Simulation summary

Q: What does DFT-LDA give for neutral H in an interstitial position in tetragonal cobalt hafnium silicide Co2HfSi2 [I4/mmm] (25-atom supercell, referenced to the pure elements) (remark: doubtful: it includes the strain energy of another functional's geometry)?
A: The defect formation energy is 0.19 eV.

Q: What does MACE-MPA-0+D3(BJ) (machine-learned potential) give for a neutral N vacancy (site 4 of 8) in triclinic Mg3ZnSi4N8 [P1] (32-atom supercell, referenced to the pure elements)?
A: The defect formation energy is 4.94 eV.

Q: What does rVV10 give for neutral interstitial Mo in orthorhombic Mo2SBr2 [Cmcm] (30-atom supercell, referenced to the pure elements)?
A: The defect formation energy is 3.63 eV.

Q: What does GGA-PBE give for a neutral Al interstitial in Al4Sb3P [P-43m] (32-atom cell, from the pure elements) (remark: doubtful: it includes the strain energy of another functional's geometry)?
A: The defect formation energy is 1.85 eV.

Task: estimate the GGA-PBEsol result for a neutral Hf vacancy in ε-hafnium dihydride [I4/mmm] (48-atom supercell, H-rich conditions).
Answer: defect formation energy 0.31 eV

Q: What does GGA-PBE give for a neutral Pt vacancy in PtCuAl3 [P3m1] (under +2% of biaxial strain in the (0001) plane, 45-atom cell, from the pure elements)?
A: The defect formation energy is 3.11 eV.

Q: What does r2SCAN+D3(BJ) give for a neutral B vacancy (site 5 of 5) in monoclinic AlB5N3P3 [Cm] (36-atom supercell, referenced to the pure elements) (remark: doubtful: it includes the strain energy of another functional's geometry)?
A: The defect formation energy is 1.78 eV.

Task: estimate the PET-OMat-S (machine-learned potential) result for a neutral Ge vacancy (site 5 of 5) in trigonal Sn3Ge5Si4 [P3m1] (36-atom supercell, referenced to the pure elements).
Answer: defect formation energy 0.77 eV